orthorhombic SrAcAl<sub>3</sub>O<sub>7</sub> [Cmm2] by r²SCAN -> electrons per atom (filled shells, Al 3p) 0.7, band centre from the valence band top (filled shells, Al 3p) -2.83 eV, electrons per atom (filled shells, Ac 6d) 1.0, band centre from the valence band top (filled shells, Ac 6d) -2.10 eV, electrons per atom (filled shells, Ac 5f) 0.4, band centre from the valence band top (filled shells, Ac 5f) -1.73 eV
cubic NaCu<sub>3</sub>VS<sub>4</sub> [P-43m] by HSE -> calculated band gap 1.05 eV
monoclinic Mn<sub>5</sub>(HAsO<sub>4</sub>)<sub>2</sub>(AsO<sub>4</sub>)<sub>2</sub>·4H<sub>2</sub>O [C2/c] by r2SCAN+U -> mean electron mass 0.44 m_e
orthorhombic ErPtSi [Pnma] by r²SCAN -> volume 18.1 Å³/atom
orthorhombic Sc<sub>5</sub>AsSe<sub>4</sub> [Immm] by r²SCAN -> elastic constant (C44) 32.3 GPa, elastic constant (C55) 86.5 GPa, elastic constant (C66) 32.7 GPa
orthorhombic YAuSi [Immm] by r²SCAN -> permittivity at 633 nm (ε1) -4.9, permittivity at 633 nm (ε2) 21
tetragonal CsV<sub>4</sub>Se<sub>8</sub>O<sub>24</sub>Cl [I4] by r2SCAN+U -> calculated least direct gap 1.76 eV
trigonal KLiSnCl<sub>6</sub> [P-31c] by r2SCAN+SOC -> r2SCAN gap with the coupling 3.65 eV
orthorhombic ZrVGa<sub>2</sub> [Pnma] by r²SCAN -> electrons per atom (filled shells, Zr 4d) 3.1, band centre from the Fermi level (filled shells, Zr 4d) -2.02 eV, electrons per atom (filled shells, V 3d) 3.9, band centre from the Fermi level (filled shells, V 3d) -1.35 eV, electrons per atom (filled shells, Ga 4s) 1.0, band centre from the Fermi level (filled shells, Ga 4s) -6.98 eV
tetragonal Fe<sub>3</sub>Co<sub>2</sub> [P4/mmm] by r²SCAN -> permittivity at 633 nm (ε1) -0.36, permittivity at 633 nm (ε2) 19
Y2Ir2Al3 [C2/m] by r²SCAN -> shear modulus 55.2 GPa, Young's modulus 143 GPa, Poisson ratio 0.30, density 7.98 g/cm³, hydrostatic bulk modulus 113 GPa, universal anisotropy index 1.0
cubic FePtAl<sub>2</sub> [Fm-3m] by r²SCAN -> net moment 0.00 μB/atom
rhombohedral SrPd<sub>4</sub>Cu<sub>2</sub>Ga [R-3m] by r²SCAN -> quadrupole coupling size (Cu) 10.7 MHz, highest NQR line (Cu) 5.37 MHz, field gradient Vzz (Ga) -2.25 ×10²¹ V/m², field gradient's asymmetry (Ga) 0.00, quadrupole coupling size (Ga) 9.31 MHz, highest NQR line (Ga) 4.66 MHz
tetragonal BaLaCuCoO<sub>5</sub> [P4mm] by r2SCAN+U -> electron mass (in the ab plane) 0.66 m_e
Cs2Sn2Ge2O7 [P-3m1] by r²SCAN -> field gradient Vzz (Cs) 3.32 ×10²¹ V/m², field gradient's asymmetry (Cs) 0.00, quadrupole coupling size (Cs) 0.276 MHz, highest NQR line (Cs) 0.059 MHz, field gradient Vzz (Sn) -23.0 ×10²¹ V/m², field gradient's asymmetry (Sn) 0.00
YbAuAl [Pnma] by r²SCAN -> interband ε2 (0.5 eV) 85, interband ε2 (0.75 eV) 60, interband ε2 (1 eV) 40, interband ε2 (1.25 eV) 32, interband ε2 (1.5 eV) 23, interband ε2 (2 eV) 17